DFT results

hybrid DFT (HSE06) gives a pair made of Al-site Sc and Al-site Y (Sc_Al–Y_Al) in AlN (charge -1, spin 1/2, about C1 symmetry, nucleus: N with 4 Al at 1.87 to 1.93 Å, 3.62 Å from the atom with the most spin) a ¹⁴N isotropic hyperfine coupling constant of 15.0 MHz, a nitrogen-14 anisotropic hyperfine parameter (A∥ − a)/2 of 0.87 MHz, a Voronoi spin population of the atom of 0.036 electrons, a Ns↑ − Ns↓ in the atom's PAW sphere of 0.005 electrons and an integrated p spin density inside the atomic PAW sphere of 0.010 electrons.
PBEsol on HSE06 geometries predicts that a pair made of N-site S and the B vacancy (S_N–V_B) in cubic BN (charge +1, spin 1/2, about Cs symmetry, nucleus: N with 3 B at 1.53 to 1.55 Å, with the most spin, mean of 2 alike) (remark: may be spin-contaminated) has a ¹⁴N isotropic hyperfine coupling constant of 24.1 MHz, a nitrogen-14 anisotropic hyperfine parameter (A∥ − a)/2 of 21.5 MHz, an e²Qq/h (¹⁴N) of 1.85 MHz and a Voronoi spin population of the atom of 0.397 electrons.